At the AM05 level, phosphorus replacing oxygen (PO) (2-fold site) in Al5N3O3 in Pmm2, orthorhombic (substituted fraction x = 1/12) shows a net spin moment of the cell of 1 μB and a largest spin moment on one atom of 0.324 μB. According to BEEF-vdW, gold replacing silicon (AuSi) in beta-silicon nitride (substituted fraction x = 1/18) has a net spin moment of the cell of 0.999 μB and a largest spin moment on one atom of 0.263 μB. According to rSCAN, iron replacing germanium (FeGe) in NaGaGeS4 in I-4, tetragonal (substituted fraction x = 1/4) has a net spin moment of the cell of 4 μB and a largest spin moment on one atom of 3.157 μB. According to PBEsol, cobalt replacing mercury (CoHg) in zinc-blende mercury selenide in F-43m, cubic (dopant: Co, 3.7%) (remark: doubtful: the moment doesn't fit the electron count, so bands are partly filled on this k-mesh) has a net spin moment of the cell of 2.75 μB and a largest spin moment on one atom of 2.038 μB. At the r2SCAN level, Ni2B2ClF9 in P1, triclinic (dopants on mutually distant sites) (remark: not the ground state) shows a net spin moment of the cell of 8 μB, a largest spin moment on one atom of 1.765 μB and an interaction energy of the pair (negative for attraction) of 0.430 eV. At the SCAN+rVV10 level, neutral antisite tantalum on the silicon sublattice (TaSi) (site 1 of 2) in ScSi2TaO8 in I-4, tetragonal (simulation box of 24 atoms) shows a net spin moment of the cell of 1 μB and a largest spin moment on one atom of 0.381 μB. According to PBEsol, titanium replacing copper (TiCu) in chalcopyrite copper gallium telluride in I-42d, tetragonal (substituted fraction x = 1/8) (remark: doubtful: the moment doesn't fit the electron count, so bands are partly filled on this k-mesh) has a net spin moment of the cell of 2.184 μB and a largest spin moment on one atom of 1.306 μB. At the r2SCAN level, a neutral cobalt vacancy (VCo) (site 1 of 2) in IrRhCoAl3 in Pmm2, orthorhombic (simulation box of 48 atoms) (remark: doubtful) shows a net spin moment of the cell of 2.353 μB. At the PBEsol level, neptunium replacing uranium (NpU) in potassium uranate in I4/mmm, tetragonal (substituted fraction x = 1/5) shows a net spin moment of the cell of 1 μB and a largest spin moment on one atom of 0.879 μB. According to r²SCAN+rVV10, a neutral Rb vacancy in Rb2PtH4 in P42/mnm (56-atom cell) has a net spin moment of the cell of 1 μB and a largest spin moment on one atom of 0.084 μB. According to r2SCAN, selenium replacing bromine (SeBr) (site 2 of 2) in Cs5HBr4 in Fmmm, orthorhombic (substituted fraction x = 1/12) (remark: doubtful: the run may have ended in a false, metastable or unconverged electronic or spin state) has a net spin moment of the cell of 1 μB and a largest spin moment on one atom of 0.635 μB. According to PBEsol, Y substituting for Sr in Ba2SrB2O6 in R-3m (1 in 4) (remark: doubtful) has a net spin moment of the cell of 0.480 μB and a largest spin moment on one atom of 0.015 μB. According to r²SCAN50, niobium replacing hafnium (NbHf) in MnHfF6 in Fm-3m, cubic (substituted fraction x = 1/4) has a net spin moment of the cell of 21 μB and a largest spin moment on one atom of 4.714 μB. At the SOGGA level, molybdenum replacing zirconium (MoZr) in orthorhombic perovskite strontium zirconate in Pnma, orthorhombic (dopant: Mo, 25%) (remark: doubtful: the moment doesn't fit the electron count, so bands are partly filled on this k-mesh) shows a net spin moment of the cell of 1.832 μB and a largest spin moment on one atom of 1.343 μB. At the LDA level, gallium replacing magnesium (GaMg) in BaMg2FeH8 in P-3m1, trigonal (substituted fraction x = 1/6) (remark: doubtful) shows a net spin moment of the cell of 0.004 μB and a largest spin moment on one atom of 0.000 μB. At the r2SCAN level, a neutral silver vacancy (VAg) in AgMnBr3 in C2/m, monoclinic (simulation box of 30 atoms) shows a net spin moment of the cell of 29 μB and a largest spin moment on one atom of 4.442 μB. At the r2SCAN level, zirconium replacing vanadium (Zr_V) (site 2 of 2) in SrTa2V2O11 in Cm, monoclinic (substituted fraction x = 1/4) shows a net spin moment of the cell of 1 μB and a largest spin moment on one atom of 0.759 μB. At the mBEEF level, a neutral hydrogen vacancy (VH) (6-fold site) in Cs3PdH5 in P4/mbm, tetragonal (simulation box of 36 atoms) shows a net spin moment of the cell of 1 μB and a largest spin moment on one atom of 0.027 μB. At the PBEsol level, silver replacing strontium (AgSr) (next to 1 Br, 2 Cl and 3 P) in Sr4P2ClBr in P2/m, monoclinic (substituted fraction x = 1/16) shows a net spin moment of the cell of 0.988 μB and a largest spin moment on one atom of 0.141 μB. According to PBEsol, a neutral interstitial hydrogen atom (H_i) in Rb4MnBr6 in R-3c, rhombohedral (simulation box of 44 atoms) has a net spin moment of the cell of 19 μB and a largest spin moment on one atom of 4.496 μB. According to r2SCAN, a neutral lithium vacancy (VLi) in Cs3Li3As2 in R-3m, rhombohedral (simulation box of 32 atoms) has a net spin moment of the cell of 1 μB and a largest spin moment on one atom of 0.191 μB. According to r²SCAN+D3(BJ)-ATM, Be substituting for Ge (site 2 of 2) in Ge3N4 in P31c (1 in 12) has a net spin moment of the cell of 2 μB and a largest spin moment on one atom of 0.544 μB. According to PBEsol, calcium replacing titanium (CaTi) (3-fold site) in Ti4AlN3 in P6_3/mmc, hexagonal (dopant: Ca, 3.12%) (remark: doubtful: the moment doesn't fit the electron count, so bands are partly filled on this k-mesh) has a net spin moment of the cell of 0.561 μB and a largest spin moment on one atom of 0.031 μB. According to TM, Ti substituting for In in AgCd2InS4 in I-42m (1 in 5) (remark: doubtful: the moment doesn't fit the electron count, so bands are partly filled on this k-mesh) has a net spin moment of the cell of 0.749 μB and a largest spin moment on one atom of 0.638 μB. According to PBEsol, a neutral iodine vacancy (VI) (next to 2 K, 3 Rb and 1 Tl) in Rb2KTlI4 in P2/m, monoclinic (simulation box of 32 atoms) has a net spin moment of the cell of 1 μB and a largest spin moment on one atom of 0.189 μB. At the PBEsol level, nitrogen replacing oxygen (NO) (next to 1 Cd, 2 Mg and 1 Sn) in Mg3CdSn2O8 in Imm2, orthorhombic (substituted fraction x = 1/16) shows a net spin moment of the cell of 1 μB and a largest spin moment on one atom of 0.639 μB. At the PBEsol level, ruthenium replacing tantalum (RuTa) in barium metatantalate in P-31m, trigonal (dopant: Ru, 25%) shows a net spin moment of the cell of 3 μB and a largest spin moment on one atom of 1.969 μB. At the r²SCAN+rVV10 level, a neutral oxygen vacancy (VO) (next to 1 Al, 1 Ga and 2 Ni) in NiGaAlO4 in Imma, orthorhombic (simulation box of 28 atoms) (remark: not the ground state) shows a net spin moment of the cell of 8 μB and a largest spin moment on one atom of 1.657 μB. At the r2SCAN level, Ge substituting for P (site 2 of 2) in Cu3P2O8 in R3 (1 in 4) (remark: not the ground state; doubtful) shows a net spin moment of the cell of 5 μB. According to r²SCAN+rVV10, neutral antisite bismuth on the bromine sublattice (BiBr) in a sheet of bismuth selenobromide (simulation box of 36 atoms) has a net spin moment of the cell of 2 μB. According to TM, Pd substituting for Si (site 1 of 2) in SiO2 in C2/m (1 in 12) has a net spin moment of the cell of 2 μB and a largest spin moment on one atom of 0.810 μB. According to B1WC, Ba substituting for Rb in Rb2LiAlH6 in Fm-3m (1 in 8) (remark: doubtful) has a net spin moment of the cell of 0.500 μB and a largest spin moment on one atom of 0.023 μB.